formula & case & method & remark & result \\
\hline
dangling bond on an N atom bonded to two Al and one Ga, near SiO₂/polar-Al₀.₂₅Ga₀.₇₅N interfaces & 0.8 Å into the Al0.25Ga0.75N from interface 2, the N face, (000-1), of Al0.25Ga0.75N against SiO2, total charge 0, reaction: N-H + H′2 → N-H′ + HH′ & r2SCAN & one path at one site in one model; not checked against measurements & energy of the initial state relative to the neutral passivated site alone and H2 in the gas 0.58 eV; energy of the transition state relative to the neutral passivated site alone and H2 in the gas 2.10 eV; energy of the final state relative to the neutral passivated site alone and H2 in the gas 0.58 eV \\
N-Si2 dangling bond near the polar Al₀.₂₅Ga₀.₇₅N/Si₃N₄ interfaces & 2.4 Å into the amorphous Si3N4 from interface 2, the N face, (000-1), of Al0.25Ga0.75N against Si3N4, total charge 0, reaction: N-H + H′2 → N-H′ + HH′ & HISS & one path at one site in one model; an end point may not be fully relaxed; not checked against measurements & energy of the initial state relative to the neutral passivated site alone and H2 in the gas 0.33 eV \\
O dangling bond (backed by one Si) near the interface of SiO₂ on pseudomorphically strained Si₀.₅Ge₀.₅(001) lattice-matched to Si & 5.3 Å into the amorphous SiO2 from interface 1, total charge 0, reaction: O-H + H′2 → O-H′ + HH′ & HISS & one path at one site in one model; the reactants have a lower arrangement; the same calculation in HSE06 missed its lab check & energy of the initial state relative to the neutral passivated site alone and H2 in the gas 0.12 eV \\
a Si dangling bond (backed by three Si) near the interface of Al2O3 on Si(001) & 0.5 Å into the Si from interface 2, the lower (001) face of Si against Al2O3, total charge 0, reaction: Si-H + H′2 → Si-H′ + HH′ & r2SCAN & one path at one site in one model; the same calculation in HSE06 missed its lab check & energy of the initial state relative to the neutral passivated site alone and H2 in the gas 0.08 eV; energy of the transition state relative to the neutral passivated site alone and H2 in the gas 2.65 eV; energy of the final state relative to the neutral passivated site alone and H2 in the gas 0.18 eV \\